DFT results

formula	space group	method	result
CoFe3V	#11	DFT-r2SCAN	average QTAIM charge of V 0.85 e; average QTAIM charge of Fe -0.17 e; average QTAIM charge of Co -0.34 e
Cu11Zn	P2/m	DFT-r2SCAN	average QTAIM charge of Cu -0.02 e; average QTAIM charge of Zn 0.24 e
Bi3InSr3	#62	r2SCAN+rVV10	average QTAIM charge of Sr 1.39 e; average QTAIM charge of In 0.17 e; average QTAIM charge of Bi -1.44 e
W6V3Nb2	#12	DFT-r2SCAN	average QTAIM charge of Nb 0.28 e; average QTAIM charge of V 0.67 e; average QTAIM charge of W -0.43 e
Zn3CuPt12	#123	DFT-r2SCAN	average QTAIM charge of Pt -0.25 e; average QTAIM charge of Cu 0.52 e; average QTAIM charge of Zn 0.82 e
NaCaAlSi2O7	P21	DFT-r2SCAN	average QTAIM charge of Na 0.90 e; average QTAIM charge of Ca 1.66 e; average QTAIM charge of Al 2.58 e; average QTAIM charge of Si 3.31 e; average QTAIM charge of O -1.68 e
SrZn3Al2	Cmcm	DFT-r2SCAN	average QTAIM charge of Sr 1.34 e; average QTAIM charge of Zn -0.95 e; average QTAIM charge of Al 0.75 e
Ga4Pt3IrLa2	#115	DFT-r2SCAN	average QTAIM charge of La 1.67 e; average QTAIM charge of Ir -0.98 e; average QTAIM charge of Pt -1.37 e; average QTAIM charge of Ga 0.43 e
Sn6SbSe3S2	#12	r2SCAN+rVV10	average QTAIM charge of Sn 0.88 e; average QTAIM charge of Sb -0.57 e; average QTAIM charge of Se -0.88 e; average QTAIM charge of S -1.03 e
PtV2	#69	DFT-r2SCAN	average QTAIM charge of V 0.55 e; average QTAIM charge of Pt -1.10 e
Li2Fe3SbO8	P63mc	r2SCAN+U	average QTAIM charge of Li 0.90 e; average QTAIM charge of Fe 1.92 e; average QTAIM charge of Sb 3.03 e; average QTAIM charge of O -1.32 e
Fe2MgBa2B2P4O18	#2	r2SCAN+U	average QTAIM charge of Ba 1.69 e; average QTAIM charge of Mg 1.77 e; average QTAIM charge of Fe 1.54 e; average QTAIM charge of B 2.45 e; average QTAIM charge of P 3.88 e; average QTAIM charge of O -1.59 e